| crystal | symmetry | system | expt. | functional | energy of formation [eV per atom] |
|---|---|---|---|---|---|
| brannerite-type MgV$_2$O$_6$ | - | - | formation enthalpy = -526.19 kcal/mol (298 K) | r2SCAN+U | -2.5 |
| In$_7$AlO$_{12}$ | No. 14 | ISPIN = 1 | - | r2SCAN | -2.0 |
| Ca5Zr2Sb4 | P-4m2 | - | - | r2SCAN | -1.0 |
| Mg$_6$Ni$_3$Mn$_2$O$_{12}$ | No. 5 | - | - | r2SCAN+U | -2.3 |
| ZnGaSnAs3 | Cm | - | - | r2SCAN+rVV10 | -0.3 |
| Os$_4$AlSi$_3$ | No. 229 | - | - | PBEsol | -0.4 |
| Pd$_5$B$_2$ | No. 15 | - | formation enthalpy = -179.3 kJ/mol (Mn5C2 type) | r2SCAN | -0.3 |
| Rb$_3$Au$_3$Zn$_4$ | No. 164 | - | - | LDA | -0.1 |